DFT results

At the HSE06 level, AlNbO6Pb2 [No. 225] shows a calculated minimum direct band gap of 3.760 eV and a harmonic average of the effective mass of holes over crystal directions of 0.424 mₑ.
At the r²SCAN+D3(BJ)+SOC level, CCl3F [No. 62] shows a ΔH_f of -0.7 eV/atom.
According to HSE06, BiO6SrTa [No. 149] has an effective mass of electrons of 0.51 mₑ.
At the r²SCAN+D3(BJ) level, C6H4Br2O2S [No. 7] (biaxial ε_∥ = -1%, (001) plane) shows a distance from S to its farthest first-shell neighbor of 1.725 Å and a (001) out-of-plane strain of 0.473 %.
According to MACE-MPA-0 (machine-learned potential), Cr6HfP4 [No. 187] has a lowest Γ-point phonon frequency excluding acoustic modes (imaginary reported as negative) of 78.96 1/cm.
According to HSEsol, TaAl5 [R32] has a DOS within ~0.2 eV of E_F of 0.162 states/eV per atom.
At the r2SCAN level, Ag2BaS3SeSi [No. 35] shows a calculated minimum direct band gap of 1.184 eV.
According to r2SCAN, Mo2NbO6Ti [No. 146] (with the lattice vectors of TiVMo2O6) (remark: doubtful) has a net magnetic moment μ of 0.3 μB per atom.
At the HSE12 level, CsI6K4Rb [No. 12] shows a calculated minimum direct band gap of 5.119 eV.
At the PBEsol level, Bi2SO6 [Cmce] shows an onset of the high-absorption region (α ≥ 10/μm) of 2.151 eV, a reflectivity R(λ = 589 nm) of 25.20 %, a n at 589 nm of 2.941, an extinction coefficient at 589 nm of 0.444, a n at 193 nm of 2.659 and an extinction coefficient at 193 nm of 1.627.
At the PBEsol level, Pd5SeY [No. 123] shows a DOS within ~0.2 eV of E_F of 0.451 states/eV per atom.
According to r2SCAN, Mg6Se8Ti [No. 225] has a harmonic average of the effective mass of holes over crystal directions of 0.486 mₑ and an optical transition energy (median) of 5.451 eV.
According to rMS-RPBEl, NbIr2Co [Ama2] (on the lattice of WIr2Co) has a DOS within ~0.2 eV of E_F of 0.524 states/eV per atom.
At the HSE06 level, GaN4ScY2 [No. 65] shows an effective mass of electrons of 0.31 mₑ.
According to PBEsol, Ca2S6SnZr [No. 14] has a mean atomic volume of 22 A^3/atom.
At the HSE06 level, CoGa2Zr [No. 63] shows a DOS within ~0.2 eV of E_F of 0.364 states/eV per atom, a G_VRH of 78.08 GPa, a Young's modulus (Voigt–Reuss–Hill average) of 199.7 GPa, a Poisson's ratio from the Hill-averaged bulk and shear moduli of 0.279, an isotropic aggregate V_P of 5.665 km s⁻¹ and a v_t (polycrystal) of 3.136 km s⁻¹.
According to PBEsol, Hg2S3Sn4Te3 [No. 6] has a ΔH_f of -0.3 eV/atom.
At the HSE12s level, C40 Si2Ti shows a calculated band gap of 0.0 eV. In experiments on Si2Ti (face-centred orthorhombic, Fddd), the band gap is 0 eV (a metal, no gap).
At the SCAN level, face-centered tetragonal In shows a reflectivity R(λ = 589 nm) of 88.65 %, a n at 589 nm of 1.204, an extinction coefficient at 589 nm of 6.131, a n at 193 nm of 0.131 and an extinction coefficient at 193 nm of 1.851. Experiment gives it a refractive index of 1.83 (at 1050 nm, 298 K).
At the rMS-RPBEl level, IrRu3Zr2 [No. 166] (biaxial ε_∥ = +0.75%, (0001) plane) shows a mean atomic volume of 17 A^3/atom.
According to HSE06, HgLi2S2Se2Sn [No. 42] has a calculated band gap of 1.9 eV.
At the r²SCAN+rVV10 level, Bi2MgO4 [No. 12] shows a harmonic average of the effective mass of holes over crystal directions of 0.909 mₑ.
According to HSE12s, As2Au2BaPb [No. 164] has a calculated band gap of 0.0 eV.
According to rev-vdW-DF2, F5I [No. 36] (P = 3 GPa) has a calculated minimum direct band gap of 4.038 eV.